ωB97M-V/SMD//B3LYP-D4 predicts that the H3PO4-aided aqueous reaction of water with the SiO2 model cluster Si(OH)F2-OSiH3 that breaks the Si–O bond (3 additional explicit water molecules, 1 M etchant, associative mechanism) (remark: this method missed its lab check) has a ΔE_elec of the reactant complex vs. separated reactants of -44.2 kJ/mol, a ΔE‡_el (separated reactants → TS1, Si-O bond formation) of -25.2 kJ/mol, a ΔE_el (separated reactants → INT1 adduct) of -33.9 kJ/mol, an electronic energy ΔE of the second TS (transfer of H) measured from the separated reactants of -24.8 kJ/mol, an INT2 (adduct) electronic energy relative to infinitely separated reactants of -28.8 kJ/mol and a ΔE(TS3, H transfer) relative to isolated reactants of -17.0 kJ/mol.
transition-state theory on HSE06-D3(BJ)//r²SCAN+rVV10 gives the reaction GeCl4 → GeCl3* + Cl* (opening one of the surface's Si-O bonds) on dried amorphous SiO2 surface exposing strained Si sites (free OH density 1.4 nm⁻²) (1.45 nm² surface unit cell, gas-phase pressure of 10 Pa) (remark: r2SCAN+rVV10 missed its lab check on sticking probabilities; one patch of a glass that a learned potential made; the slab has a lower form; with estimated vibrations) a log10(k/s⁻¹) from the adsorbed state at 250 °C of 5.9.
ωB97M-V//ωB97X-D3(BJ) predicts that the SiH(NiPr2) + H⁺ + 2e⁻ channel in the electron ionization of gas-phase SiH2(NiPr2) (remark: not checked against measurements) has a thermochemical onset at 0 K of 15.48 eV.
RPBE-D3//r²SCAN+rVV10 predicts that NO adsorbed on bare Ge(100), with buckled dimers (p(2×2)) (coverage 0.78 per nm², intact) (remark: the same calculation in r2SCAN+rVV10 missed its lab check) has an E_ads (negative for stable adsorption) of -0.71 eV.
r²SCAN + T-matrix and Boltzmann transport predicts that an Au substitutional on Ge (AuGe) in zinc-blende Ge0.5Si0.5 (ordered host, 1×10²⁰ defects per cm³ in charge state -1, excluding free-carrier scattering) (remark: this method missed its lab check on dopants that give free carriers; rough, as its electronic state depends on the k-points; the real, disordered material conducts heat much less well; sensitive to a small gap between the defect's levels) has an average inverse relaxation time for phonon-defect scattering at 0.5 THz (mass term only) of 0.030 ns⁻¹, an average inverse relaxation time for phonon-defect scattering at 1 THz (mass term only) of 0.65 ns⁻¹, an average inverse relaxation time for phonon-defect scattering at 1.5 THz (mass term only) of 6.2 ns⁻¹, an average inverse relaxation time for phonon-defect scattering at 2 THz (mass term only) of 83 ns⁻¹, an average inverse relaxation time for phonon-defect scattering at 3 THz (mass term only) of 56 ns⁻¹ and an average inverse relaxation time for phonon-defect scattering at 4 THz (mass term only) of 38 ns⁻¹.
r²SCAN+rVV10 predicts that a free-standing (001) slab of polar orthorhombic (Pca21) HfO2 with 12 cation layers (polar c axis, 1 O²⁻ moved from the negative face to the positive face per 1×2 surface supercell of 52 Å²) (remark: not checked against measurements) has a surface stress component parallel to the 5.01 Å lattice vector (positive = tensile) of 0.34 N/m, a surface stress perpendicular to the 5.01 Å cell edge (tensile positive) of 2.03 N/m and an absolute value of the shear surface stress τ_xy with x parallel to the 5.01 Å lattice vector of 1.57 N/m.
transition-state theory on optB88-vdW//r²SCAN+rVV10 predicts that the reaction PhCOOH → C7H5O2* + H* (by O-H scission; PhCOOH = benzoic acid) on amorphous Al2O3 with 7.2 OH per nm² (1.11 nm² cell, gas at 10 Pa) (remark: r2SCAN+rVV10 missed its lab check on sticking probabilities; includes a surface proton's move; one patch of a glass that a learned potential made; other bonds change too; the product can fall back, so it assumes a further step that takes 1 s; the slab has a lower form) has a log10 of the net rate per site in s⁻¹ at 150 °C, ignoring competing reactions of 1.3, a log10 of the net rate per site in s⁻¹ at 250 °C, ignoring competing reactions of 1.0, a log10 of the net rate per site in s⁻¹ at 350 °C, ignoring competing reactions of -0.9 and a log10 of the net rate per site in s⁻¹ at 450 °C, ignoring competing reactions of -2.8.
r²SCAN with semicore states predicts that a Ga atom (bonded to 4 O at 1.80 to 1.89 Å) (the higher in coupling of 2 such) in amorphous InGaZnO4 (defect-free, quenched sample 7) (remark: such values missed their lab check; a learned potential made the glass; the sign means little, as η is near 1) has a ⁷¹Ga NMR quadrupolar coupling parameter C_Q of 13.7 MHz.
r²SCAN+rVV10 gives the reaction O-H* + Hf(NMe2)4 → O-Hf(NMe2)3* + HNMe2 (first ligand exchange) on hydroxylated MgO(111) with 13.1 bridging OH per nm² (0.91 nm² surface cell) (remark: not checked against measurements; includes a rearrangement after desorption) an E_des of the gaseous product of 0.01 eV.
r²SCAN-D4//PBE0-D3(BJ) predicts that the gas-phase reaction GaI2 → GaI + I (remark: not checked against measurements) has a BDE_298 of 120.2 kJ/mol.
harmonic transition-state theory on RPBE//rev-vdW-DF2 predicts that *MoHOCl3 → *MoOCl3 + *H over Mo(110) (remark: only an estimate, as no saddle converged) has a log10(k_1/s⁻¹), forward step, T = 200 °C of 9.2, a log10(k_1/s⁻¹), forward step, T = 300 °C of 9.9, a log10(k_1/s⁻¹), forward step, T = 400 °C of 10.4 and a log10 of the reverse rate constant in s⁻¹ at 300 °C, per site at unit coverages of 7.6.
ωB97M-V/C-PCM//B3LYP-D4 gives hydrolytic Si–O bond scission by water alone in aqueous Si(OH)3-OGa(OH)2(H2O) (a molecular model of gallium silicate) (microsolvated by 3 additional waters, in pure water, associative channel) (remark: this method missed its lab check; includes the metal's uptake of water; the metal may hold too few waters; forms with a further bridge, which can be much lower, were left out) a free energy of the product complex with respect to the isolated reactants at 25 °C of 6.1 kJ/mol.
r²SCAN+rVV10 predicts that NaCl-type MgO with 1 Be substituted for Mg per 16 formula units ((111)-oriented film under +1% biaxial strain, space group Cm) (remark: not checked against measurements) has an average distance from Mg to its bonded neighbors of 2.098 angstrom, a shortest bond distance involving magnesium of 2.026 angstrom, an effective number of nearest neighbors around Mg of 5.9, a max. Mg displacement from ideal site of 0.09 angstrom, an average distance from Be to its bonded neighbors of 1.659 angstrom and a shortest bond distance involving beryllium of 1.655 angstrom.
r²SCAN+rVV10 gives wurtzite AlN with 16.7% Zn and 16.7% Ti on the cation sublattice ((0001)-oriented film at +3% biaxial strain, single Al32Zn8Ti8N48 special quasirandom structure) (remark: not checked against measurements) a longitudinal bulk acoustic wave velocity along the c axis, open circuit of 8.35 km s⁻¹.
r²SCAN gives the extrinsic Frank partial in BP in F-43m, No. 216 (b = 1/3⟨111⟩, line direction ⟨110⟩, stacking fault on (111), lowest-energy core structure found, dislocation dipole array with core separation 16 Å) (remark: not checked against measurements; the cell has little or no gap, so it may not be converged) a minimum B-P bond length in the P core of 1.86 angstrom, a maximum B–P bond length at the P core of 2.24 angstrom, a length of the shortest phosphorus-phosphorus bond at the P core of 2.16 angstrom and a largest P–P bond distance at the P core of 2.34 angstrom.
CCSD(T)//ωB97X-D3(BJ) gives the LiBr-loss channel giving LiBr⁻ in gas-phase DEA to (LiBr)2 (remark: not checked against measurements) a thermochemical onset at 0 K of 1.40 eV.
harmonic transition-state theory on r²SCAN+rVV10//rev-vdW-DF2 predicts that the surface reaction NH3(ads) + O(ads) → NH2(ads) + OH(ads) on Rh(111) (remark: the same calculation in rev-vdW-DF2 missed its lab check on barriers; the slab's lower magnetic state isn't used) has a log10 of the reverse rate constant in s⁻¹ at 300 °C, per site at unit coverages of 7.1.
PBEsol on HSE06 geometries predicts that a Ru substitutional on In (RuIn) in cubic In2O3 (charge +2, spin 3/2, on the In site with 6 O at a mean 2.18 Å, about S6 symmetry, nucleus: In with 6 O at 2.11 to 2.24 Å, 3.85 Å from the atom with the most spin, mean of 6 alike) has a ¹¹⁵In nuclear quadrupole coupling constant of -133 MHz and a Voronoi spin population of the atom of 0.003 electrons.
r²SCAN ΔSCF on r²SCAN+rVV10 geometries predicts that an F atom (in a molecule with no bond to the surface; bonded to Cl; F-Cl 1.70 Å) of intact adsorbed ClF3 on (2×2)-O/Ru(0001) (0.25 ML, hcp hollow) (adsorbed at a surface density of 0.99 × 10¹⁴ per cm²) (remark: its lab check passed, but had no case like this; partly dissociated, with a bond stretched by over 18%; at best metastable, as a reacted form is lower; a charge-transfer final state, so the main line may lie higher) has a BE(F 1s) relative to the Fermi edge with single-line experimental calibration of 683.03 eV.
LDA on r²SCAN+rVV10 geometries predicts that a free-standing (011) slab of polar orthorhombic (Pca21) ZrO2 with 16 cation layers (polar axis [001], no adsorbates, faces labeled by the initial (as-cut) polarization direction) (remark: not checked against measurements) has a bulk energy difference ΔE, parent phase minus monoclinic (P21/c) phase of 40.1 meV per cation.
HSE06 gives O-deficient site (V_O) with added S close to the a-Al2O3/a-InGa3Zn2O8 interface (within non-crystalline Al2O3, 0.7 Å from interface no. 1) (remark: one site in one model) a total spin magnetic moment (q = +1) of 1 μ_B, a shortest bond length of the S atom, to Al, charge state +1 of 2.306 angstrom, a partial charge of the sulfur atom from intrinsic atomic orbitals, charge state +1 of -0.08 e and a largest Hirshfeld-projected spin on any one atom, an S atom, charge state +1 of 0.56 μ_B.
PBE0-D3(BJ)//ωB97X-D3(BJ) predicts that the metathesis reaction IrF6 + Al(C2H5)3 → Ir(C2H5)F5 + Al(C2H5)2F in the gas phase (remark: not checked against measurements; strong spin-orbit coupling is left out) has a transition-state enthalpy at 298 K (relative to the separated reactants, quartet path, step 1 of 2) of -230.1 kJ/mol.
harmonic transition-state theory on RPBE//rev-vdW-DF2 predicts that the elementary step IrF6* + AlCl3* → IrF5* + AlCl3F* on Al/Ir-terminated IrAl(110) (remark: only an estimate, as no saddle converged) has a log10 of the reverse rate constant in s⁻¹ at 300 °C, per site at unit coverages of -16.3.
r²SCAN gives an O atom (bonded to 1 In, 1 Ga and 2 Zn; 3.40 Å from the defect) at an O vacancy (charge 0; the missing O was bonded to 1 In, 1 Ga and 1 Zn; nearest metals Ga at 1.5 Å, Zn at 1.6 Å, In at 2.2 Å, Zn at 3.3 Å and Zn at 3.4 Å) in amorphous In-Ga-Zn oxide (In:Ga:Zn = 2:1:2) (remark: not checked against measurements; a learned potential made the glass; with the core hole its sign may differ) a ΔE_B(O 1s, initial state) with respect to the pristine-film O average of 0.75 eV and an O 1s BE shift (initial state only, same atom, defective minus pristine) of -0.11 eV.